Simulation summary

Compound	Symmetry	Method	Result
Rh6FeMg5	Immm, orthorhombic	r2SCAN	net magnetic moment 0.00 μB per atom
AlFeV6	Pm-3, cubic	r2SCAN	mean Bader basin volume (V) 12.3 Å³; mean Bader basin volume (Fe) 16.4 Å³; mean Bader basin volume (Al) 14.2 Å³
Y5Ca3Se8	R-3m, rhombohedral	r2SCAN	reflectance (450 nm) 7 %; reflectance (550 nm) 12 %; reflectance (633 nm) 46 %; reflectance (650 nm) 52 %
CrNi9In2	P4/mmm	r2SCAN	electrons per atom (filled shells, In 5p) 2.5; band centre from the Fermi level (filled shells, In 5p) -4.12 eV